Simulation summary

| Formula | Space group | Case | Theory | Remark | Result |
|---|---|---|---|---|---|
| HfMo2O8 | P-31c | Nb on Hf's site, site 4f at 1/3 2/3 0.03, in the growth that favours it most | r2SCAN+rVV10 with HSE06 band edges | - | energy of formation for net charge +1 with the electron chemical potential at the VBM -2.70 eV; energy of formation for net charge 0 with the electron chemical potential at the VBM 0.97 eV; energy of formation for net charge -1 with the electron chemical potential at the VBM 5.27 eV |
| Hf₃O₈Zr | P1̄ | N substituting for O (N_O), site 2i at 0.05 0.48 0.62, in the growth that favours it most | r2SCAN with HSE06 band edges | - | energy of formation for net charge +2 with the electron chemical potential at the VBM -0.06 eV; energy of formation for net charge 0 with the electron chemical potential at the VBM 2.52 eV; energy of formation for net charge -1 with the electron chemical potential at the VBM 3.99 eV |
| K₃NaO₆Th₂ | C2/c | Nb substituting for Th (Nb_Th), site 4e at 0 0.25 0.25, in the growth that favours it most | r2SCAN with HSE06 band edges | - | energy of formation for net charge +1 with the electron chemical potential at the VBM -2.32 eV; energy of formation for net charge 0 with the electron chemical potential at the VBM 1.97 eV; energy of formation for net charge -1 with the electron chemical potential at the VBM 6.85 eV; energy of formation for net charge -2 with the electron chemical potential at the VBM 12.13 eV |
| baddeleyite-type titanium(IV) oxide | P2₁/c | Ta substituting for Ti (Ta_Ti), in the growth that favours it most | r2SCAN with HSE06 band edges | further charges may be stable | energy of formation for net charge +1 with the electron chemical potential at the VBM -3.06 eV |
| rhombohedral barium metatitanate | - | interstitial Ni (Niᵢ), in the growth that favours it most | r2SCAN with HSE06 band edges | further charges may be stable | energy of formation for net charge +4 with the electron chemical potential at the VBM -3.88 eV; energy of formation for net charge +3 with the electron chemical potential at the VBM -3.28 eV; energy of formation for net charge +2 with the electron chemical potential at the VBM -2.20 eV; energy of formation for net charge +1 with the electron chemical potential at the VBM 0.65 eV |
| orthorhombic-I hafnium(IV) oxide | Pbca | Nb substituting for Hf (Nb_Hf), in the growth that favours it most | r2SCAN with HSE06 band edges | - | energy of formation for net charge +1 with the electron chemical potential at the VBM -3.45 eV; energy of formation for net charge 0 with the electron chemical potential at the VBM 0.56 eV; energy of formation for net charge -1 with the electron chemical potential at the VBM 5.08 eV |
| BaZr2F10 | C2/c | Ta on Zr's site, in the growth that favours it most | r2SCAN with HSE06 band edges | - | energy of formation for net charge +1 with the electron chemical potential at the VBM -5.56 eV; energy of formation for net charge 0 with the electron chemical potential at the VBM 0.92 eV; energy of formation for net charge -1 with the electron chemical potential at the VBM 8.88 eV |
| trimagnesium diarsenide | Ia3̄ | Mn substituting for Mg (Mn_Mg), in the growth that favours it most | r2SCAN with HSE06 band edges | further charges may be stable | energy of formation for net charge +1 with the electron chemical potential at the VBM 0.24 eV; energy of formation for net charge 0 with the electron chemical potential at the VBM 0.24 eV |
| orthorhombic O₅TiY₂ | Pnma | Y interstitial (Yᵢ), in the growth that favours it most | r2SCAN with HSE06 band edges | further charges may be stable | energy of formation for net charge +1 with the electron chemical potential at the VBM -0.44 eV |
| F₂NP | Cmc2₁ | F-on-N antisite (F_N), in the growth that favours it most | r2SCAN+rVV10 with HSE06 band edges | further charges may be stable | energy of formation for net charge +1 with the electron chemical potential at the VBM -0.34 eV; energy of formation for net charge 0 with the electron chemical potential at the VBM 1.31 eV |
| γ-trigermanium tetranitride | - | P substituting for N (P_N), in equilibrium with the phases into which the crystal would decompose | r2SCAN with HSE06 band edges | further charges may be stable | energy of formation for net charge +4 with the electron chemical potential at the VBM -0.09 eV; energy of formation for net charge +3 with the electron chemical potential at the VBM 1.40 eV |
| zircon-type lutetium vanadate | - | Lu interstitial (Luᵢ), in the growth that favours it most | r2SCAN with HSE06 band edges | further charges may be stable | energy of formation for net charge +1 with the electron chemical potential at the VBM 0.45 eV |
| ilmenite-type magnesium metagermanate | - | Fe substituting for Mg (Fe_Mg), in the growth that favours it most | r2SCAN with HSE06 band edges | - | energy of formation for net charge 0 with the electron chemical potential at the VBM 0.47 eV |
| Ba₄O₁₉Sb₆ | I23 | La substituting for Ba (La_Ba), in the growth that favours it most | r2SCAN with HSE06 band edges | further charges may be stable | energy of formation for net charge +1 with the electron chemical potential at the VBM -1.36 eV; energy of formation for net charge 0 with the electron chemical potential at the VBM 1.37 eV |
| ilmenite-type zinc metagermanate | R3̄ | Zn interstitial (Znᵢ), in the growth that favours it most | r2SCAN with HSE06 band edges | further charges may be stable | energy of formation for net charge +1 with the electron chemical potential at the VBM 0.29 eV |
| CdGeN2 | Pna21 | interstitial N, in equilibrium with the phases into which the crystal would decompose | r2SCAN with HSE06 band edges | further charges may be stable | energy of formation for net charge +3 with the electron chemical potential at the VBM 0.68 eV; energy of formation for net charge +2 with the electron chemical potential at the VBM 1.03 eV |